Simulation summary

According to r2SCAN + harmonic transition-state theory, helium hopping between interstitial positions in Rh [Fm-3m] (remark: not checked against measurements; rough, as the barrier is comparable to kT; most of the impurity would be trapped at vacancies, so a measured diffusivity would be lower) has a log₁₀ D (D in m²/s) at 100 °C of -9.3, a log₁₀ D (D in m²/s) at 400 °C of -8.5, a log₁₀ D (D in m²/s) at 800 °C of -8.1, an activation energy for diffusion from the Arrhenius slope at 400 °C of 0.14 eV and a log₁₀[D₀/(m² s⁻¹)] at 400 °C of -7.4.

At the r2SCAN + harmonic transition-state theory level, a single H atom inserted into amorphous Mo2C (average over structural realizations, tunnelling omitted) (remark: not checked against measurements; for H in metallic glasses such barriers are mostly above the measured ones; a learned potential made the glass; may be off by several orders of magnitude) shows a log10 diffusivity (m²/s, 25 °C) of -20.6, a log10 diffusivity (m²/s, 100 °C) of -17.7 and a log10 diffusivity (m²/s, 400 °C) of -12.7.

According to r2SCAN + harmonic transition-state theory, P migration by the interstitial mechanism in Mo [Im-3m] (remark: not checked against measurements; the barrier differs much at the rougher settings that chose the path; most of the impurity would be trapped at vacancies, so a measured diffusivity would be lower) has a log₁₀ D (D in m²/s) at 100 °C of -11.8, a log₁₀ D (D in m²/s) at 400 °C of -9.8, a log₁₀ D (D in m²/s) at 800 °C of -8.9, an activation energy for diffusion from the Arrhenius slope at 400 °C of 0.33 eV and a log₁₀[D₀/(m² s⁻¹)] at 400 °C of -7.3.

According to r2SCAN+rVV10 + harmonic transition-state theory on rescaled r2SCAN geometries and vibrations, carbon hopping between interstitial positions in Ir [Fm-3m] (remark: the same calculation in r2SCAN missed its lab check on diffusivities) has a log₁₀ D (D in m²/s) at 100 °C of -27.6, a log₁₀ D (D in m²/s) at 400 °C of -18.0, a log₁₀ D (D in m²/s) at 800 °C of -13.6, an activation energy for diffusion from the Arrhenius slope at 400 °C of 1.59 eV and a log₁₀[D₀/(m² s⁻¹)] at 400 °C of -6.2.

At the r2SCAN + harmonic transition-state theory level, O migration by the interstitial mechanism in TaN [P-6m2] (in the fastest direction, along [001]) (remark: not checked against measurements; a lower path may have been missed; most of the impurity would be trapped at vacancies, so a measured diffusivity would be lower) shows a log₁₀ D (D in m²/s) at 100 °C of -62.8, a log₁₀ D (D in m²/s) at 400 °C of -37.4, a log₁₀ D (D in m²/s) at 800 °C of -25.7, an activation energy for diffusion from the Arrhenius slope at 400 °C of 4.21 eV and a log₁₀[D₀/(m² s⁻¹)] at 400 °C of -5.9.

According to RPBE + harmonic transition-state theory on rescaled r2SCAN geometries and vibrations, helium hopping between interstitial positions in W [Im-3m] (remark: not checked against measurements; rough, as the barrier is comparable to kT; most of the impurity would be trapped at vacancies, so a measured diffusivity would be lower) has a log₁₀ D (D in m²/s) at 100 °C of -8.0, a log₁₀ D (D in m²/s) at 400 °C of -7.6, a log₁₀ D (D in m²/s) at 800 °C of -7.5, an activation energy for diffusion from the Arrhenius slope at 400 °C of 0.06 eV and a log₁₀[D₀/(m² s⁻¹)] at 400 °C of -7.2.

According to r2SCAN + harmonic transition-state theory, bromine hopping between interstitial positions in CuAl2 [I4/mcm] (least favorable direction for diffusion, contained in the (001) plane) (remark: not checked against measurements; the small cell strains the interstitial, raising its energy; the small cell strains the saddle, raising its energy; the whole cell distorts at a saddle, so it may depend much on the cell's size; one saddle of the network is mostly a move of host atoms, with an assumed prefactor; one hop wasn't confirmed by a DFT saddle, so a barrier may be higher; most of the impurity would be trapped at vacancies, so a measured diffusivity would be lower) has a log₁₀ D (D in m²/s) at 100 °C of -33.2, a log₁₀ D (D in m²/s) at 400 °C of -20.9, a log₁₀ D (D in m²/s) at 800 °C of -15.3, an activation energy for diffusion from the Arrhenius slope at 400 °C of 2.03 eV and a log₁₀[D₀/(m² s⁻¹)] at 400 °C of -5.7.

According to r2SCAN+rVV10 + harmonic transition-state theory on rescaled r2SCAN geometries and vibrations, boron hopping between interstitial positions in Ti2AlC [P63/mmc] (slowest axis ∥ [001]) (remark: not checked against measurements) has a log₁₀ D (D in m²/s) at 100 °C of -48.3, a log₁₀ D (D in m²/s) at 400 °C of -29.4, a log₁₀ D (D in m²/s) at 800 °C of -20.7, an activation energy for diffusion from the Arrhenius slope at 400 °C of 3.12 eV and a log₁₀[D₀/(m² s⁻¹)] at 400 °C of -6.1.

At the RPBE + harmonic transition-state theory on rescaled r2SCAN geometries and vibrations level, hydrogen hopping between interstitial positions in IrO2 [P42/mnm] (without tunneling correction, fastest diffusion direction [001]) (remark: not checked against measurements) shows a log₁₀ D (D in m²/s) at 100 °C of -16.4, a log₁₀ D (D in m²/s) at 400 °C of -11.7, a log₁₀ D (D in m²/s) at 800 °C of -9.5, an activation energy for diffusion from the Arrhenius slope at 400 °C of 0.78 eV and a log₁₀[D₀/(m² s⁻¹)] at 400 °C of -5.9.

According to r2SCAN + harmonic transition-state theory, boron hopping between interstitial positions in Ti [P63/mmc] (slowest axis ∥ [001]) (remark: this method missed its lab check on diffusivities) has a log₁₀ D (D in m²/s) at 100 °C of -24.8, a log₁₀ D (D in m²/s) at 400 °C of -16.2, a log₁₀ D (D in m²/s) at 800 °C of -12.2, an activation energy for diffusion from the Arrhenius slope at 400 °C of 1.42 eV and a log₁₀[D₀/(m² s⁻¹)] at 400 °C of -5.5.

At the PBEsol + harmonic transition-state theory on rescaled RPBE geometries and vibrations level, nitrogen hopping between interstitial positions in Ni [Fm-3m] (ferromagnetic phase) (remark: the same calculation in RPBE missed its lab check on diffusivities) shows a log₁₀ D (D in m²/s) at 100 °C of -25.5, a log₁₀ D (D in m²/s) at 400 °C of -16.9, a log₁₀ D (D in m²/s) at 800 °C of -12.9, an activation energy for diffusion from the Arrhenius slope at 400 °C of 1.43 eV and a log₁₀[D₀/(m² s⁻¹)] at 400 °C of -6.2.

At the r2SCAN+rVV10 + harmonic transition-state theory on rescaled r2SCAN geometries and vibrations level, chlorine hopping between interstitial positions in TiAl3 [I4/mmm] (direction of maximum diffusivity, which lies in the (001) plane) (remark: not checked against measurements; most of the impurity would be trapped at vacancies, so a measured diffusivity would be lower) shows a log₁₀ D (D in m²/s) at 100 °C of -10.5, a log₁₀ D (D in m²/s) at 400 °C of -8.7, a log₁₀ D (D in m²/s) at 800 °C of -7.9, an activation energy for diffusion from the Arrhenius slope at 400 °C of 0.30 eV and a log₁₀[D₀/(m² s⁻¹)] at 400 °C of -6.5.